Computed values

- β-Si3N4(0001) at a coverage of 6.0 F nm⁻² plus 6.0 NH nm⁻², ligand transfer F* + SiCl2(CH3)2 → Cl* + SiFCl(CH3)2, which hands Cl to a top Si atom (originally bonded to 3 N and 1 F), 1.50 nm^2 surface supercell: ωB97M-V//r²SCAN+rVV10 with a CCSD(T) cluster correction (remark: not checked against measurements) adsorption energy before reaction (negative if bound) -0.45 eV, reaction energy (from the separated reactants to the separated products) 0.17 eV, reaction energy (from the separated reactants to the adsorbed products, before desorption) -0.38 eV, desorption energy of the gaseous product 0.55 eV
- SiO2(101) (α-cristobalite, 4.9 single silanols/nm²), reaction O-AlMe2* + iPrOH → O-AlMe(OiPr)* + CH4 (co-reactant's ligand exchange; following O-H* + AlMe3 → O-AlMe2* + CH4; the grafted Al is bonded to one O and one OH of the surface), slab area 1.63 nm² per cell: RPBE//r²SCAN+rVV10 (remark: not checked against measurements) adsorption energy before reaction (negative if bound) -0.33 eV, reaction energy (from the separated reactants to the separated products) -1.06 eV, reaction energy (from the separated reactants to the separated products, at the best site found) -1.61 eV, reaction energy (from the separated reactants to the adsorbed products, before desorption) -0.90 eV, desorption energy of the gaseous product -0.16 eV
- otherwise hydrogen-terminated Si(001) 2x1 surface with rebonded SB-type steps, reaction Ge2H6(g) → Ge2H5* + H* (dissociative adsorption) at the two atoms of the upper terrace's last dimer (bare Si and bare Si), periodic surface cell, 4.73 nm²: HSE06-D3(BJ)//r²SCAN+rVV10 (remark: not checked against measurements) adsorption energy before reaction (negative if bound) -0.54 eV, reaction energy (from the separated reactants to the product) -2.72 eV
- (-111) surface of monoclinic HfO2, hydroxylated with 2.3 terminal and 2.3 bridging OH per nm², reaction O-H* + NbF5 → O-NbF4* + HF (first ligand exchange), slab area 1.31 nm² per cell: r²SCAN+rVV10 (remark: not checked against measurements; other bonds change too) adsorption energy before reaction (negative if bound) -3.67 eV
- hydrogen-passivated Ge(100)-2×1 surface with one hydrogen atom on each dimer atom, etch step (*Ge)2(*GeH)GeCl + HCl(g) → (*Ge)2GeCl2 + *GeH2 (HCl breaking the Ge-Ge dimer bond), supercell cross-section 1.28 nm²: RPBE//r²SCAN+rVV10 (remark: not checked against measurements) adsorption energy before reaction (negative if bound) 0.00 eV, reaction energy (from the separated reactants to the product) 0.59 eV, reaction energy (from the separated reactants to the product, at the best site found) 0.26 eV